Calculated properties

Compound & Space group & Case & Theory & Remark & m$_{e}$* [m0] \\
\hline
Lu3O4I & P4/mmm & - & SCAN & - & 0.79 \\
Tl$_{3}$WO$_{3}$F$_{3}$ & R3 & at a pressure of 4 GPa & AM05 & - & 0.66 \\
Sb$_{7}$O$_{5}$F$_{11}$ & C2 & at a pressure of 2.5 GPa & r2SCAN & doubtful & 1.64 \\
Li$_{2}$HgGeS$_{2}$Se$_{2}$ & Fmm2 & - & PBEsol & - & 0.17 \\
B$_{7}$N$_{4}$P$_{3}$ & I$\bar{4}$m2 & +3% [100] uniaxial strain, lateral dimensions fixed & GFN1-xTB (tight binding) & - & 1.89 \\
ordered Cd$_{0.5}$Zn$_{0.5}$SiO$_{3}$ & P3m1 & - & r2SCAN & - & 0.26 \\
Ti$_{2}$RuNiBi$_{2}$ & I$\bar{4}$2d & - & r2SCAN & - & 0.92 \\
RbYIn$_{2}$Br$_{6}$ & R3 & - & PBEsol & - & 2.03 \\